## orthorhombic MnFe4Si3 (001) (space group Amm2), slab: large
learned potential, on a structure that it relaxed and DFT didn't results
adsorption energy of COOH by a learned potential, on a structure that it relaxed and DFT didn't: -0.83 eV
adsorption energy of HCOO by a learned potential, on a structure that it relaxed and DFT didn't: -1.68 eV
adsorption energy of COOH less that of HCOO by a learned potential, on a structure that it relaxed and DFT didn't: 0.851 eV

## Fe4Al3 (space group I4/mmm), (001) surface, slab: large
learned potential, on a structure that it relaxed and DFT didn't results
adsorption energy of COOH by a learned potential, on a structure that it relaxed and DFT didn't: -1.41 eV
adsorption energy of HCOO by a learned potential, on a structure that it relaxed and DFT didn't: -2.89 eV
adsorption energy of COOH less that of HCOO by a learned potential, on a structure that it relaxed and DFT didn't: 1.484 eV

## hexagonal Zr2Fe3Si (0001) (space group P6_3/mmc), slab: large
learned potential, on a structure that it relaxed and DFT didn't results
adsorption energy of COOH by a learned potential, on a structure that it relaxed and DFT didn't: -2.19 eV
adsorption energy of HCOO by a learned potential, on a structure that it relaxed and DFT didn't: -3.39 eV
adsorption energy of COOH less that of HCOO by a learned potential, on a structure that it relaxed and DFT didn't: 1.207 eV

## monoclinic Ni5O6 (10-1) (space group C2/m), slab: large
learned potential, on a structure that it relaxed and DFT didn't results
adsorption energy of COOH by a learned potential, on a structure that it relaxed and DFT didn't: -1.91 eV
adsorption energy of HCOO by a learned potential, on a structure that it relaxed and DFT didn't: -0.50 eV
adsorption energy of COOH less that of HCOO by a learned potential, on a structure that it relaxed and DFT didn't: -1.404 eV